Calculated properties

Task: estimate the OFR2 result for V4AuGa (space group Cmmm).
Answer: average DOS within approximately ±0.2 eV of the Fermi level 1.160 states/eV per atom

Q: What does GGA-PBEsol give for Si5C (space group P3m1) (+1.6% (0001) biaxial strain)?
A: The average DOS within approximately ±0.2 eV of the Fermi level is 0.120 states/eV per atom, the strain energy per atom is 4.684 meV/atom and the avg. in-plane stress (+ = tension) is 2.823 GPa.

Task: estimate the HSE06 hybrid DFT result for TiWRuAl3 (space group Amm2).
Answer: average DOS within approximately ±0.2 eV of the Fermi level 0.252 states/eV per atom

Q: What does r2SCAN meta-GGA give for MgTi2B6 (space group P6/mmm)?
A: The average DOS within approximately ±0.2 eV of the Fermi level is 0.195 states/eV per atom.

Task: estimate the GGA-PBEsol result for CeNiAs (space group P63/mmc).
Answer: average DOS within approximately ±0.2 eV of the Fermi level 2.111 states/eV per atom, spin polarization near the Fermi level 54.73 %, G_VRH 53.83 GPa, E_VRH 139.8 GPa, stiffness matrix element C11 205.6 GPa and stiffness matrix element C12 112.7 GPa

Task: estimate the GGA-PBEsol result for Mg6SiAl (space group P4/mmm) (remark: doubtful: the k-mesh, or the interpolation on it, may be too coarse).
Answer: average DOS within approximately ±0.2 eV of the Fermi level 0.409 states/eV per atom

Task: estimate the TM result for Sc2Te (space group P4/nmm).
Answer: average DOS within approximately ±0.2 eV of the Fermi level 0.859 states/eV per atom

Q: What does rVV10 give for Ti2SiPTe2 (space group P-4m2) (on the lattice of Hf2SiPTe2)?
A: The average DOS within approximately ±0.2 eV of the Fermi level is 0.354 states/eV per atom.